Calculated properties

SCAN gives cubic RhTi [Pm-3m] (on the lattice of FeRh) a near-Fermi-level density of states (DOS, window half-width ≈ 0.2 eV) of 1.232 states/eV per atom and an average electron speed at the Fermi level of 3.887 10⁵ m/s.
EAM (force field) predicts that trigonal Mo₂W [P-3m1] (-0.5% biaxial strain in the (0001) plane) has a lowest q = 0 optical phonon frequency ν_opt (minus sign if imaginary) of 160.3 1/cm.
PBEsol predicts that tetragonal LiCs₂AsBr₆ [P4/mmm] has an E_f of -1.34 eV per atom.
PBEsol predicts that BiInGa2O6 [P-3m1] has a lowest q = 0 optical phonon frequency ν_opt (minus sign if imaginary) of 58.79 1/cm.
PBE+D3(BJ) gives a sheet of Hf2SSe3 an ionization energy of 5.56 eV.
HSE03 gives B1 BeTe a calculated energy gap of 0.00 eV. Experimentally, BeTe (F-43m) has a band gap of 2.8 eV (indirect).
LDA predicts that trigonal W₃Ti₂HfN₆ [P3m1] has an E_f of -1.50 eV per atom.
PBE gives tetragonal CuSnPF [P4/mmm] a near-Fermi-level density of states (DOS, window half-width ≈ 0.2 eV) of 0.151 states/eV per atom and an average electron speed at the Fermi level of 11.65 10⁵ m/s.